Simulation summary

Within HSE06, the N(O)-Mg(Zr) complex in m-zirconium dioxide (charge +2, spin 1/2, on the O site with 3 Zr at a mean 2.09 Å, about C1 symmetry, nucleus: N with 2 O at 1.31 to 1.36 Å, 1 Mg at 2.03 Å and 1 Zr at 2.63 Å, part of the defect and with the most spin) is found to have a p-projected spin magnetization within the atom's PAW sphere of 0.397 electrons.